When a sheet of C (+1% uniaxial strain in its plane, at right angles to a shortest lattice vector) is calculated with PW91 (remark: doubtful: the k-mesh, or the interpolation on it, may be too coarse), the strain-induced change in total energy is 1.919 meV/atom and the uniaxial membrane stress (negative in compression) is 2.769 N/m. When argutite (germanium(IV) oxide) (+2.4% biaxial strain in the (001) plane, other dimensions held) is calculated with PET-OMAD-S (machine-learned potential), the strain-induced change in total energy is 13.99 meV/atom and the average in-plane stress (tensile positive) is 9.048 GPa. We ran DFT (PBEsol) on tetragonal BaTiO3 [P4mm] (-2% biaxial strain in the (110) plane) and found that its strain-induced change in total energy is 10.25 meV/atom and its average in-plane stress (tensile positive) is -6.351 GPa. We ran DFT (PBE) on GaAl4As5 [Imm2, #44] (-0.5% uniaxial strain along [001]) and found that its strain-induced change in total energy is 0.136 meV/atom and its stress along the uniaxial loading direction (positive for tension) is -0.366 GPa.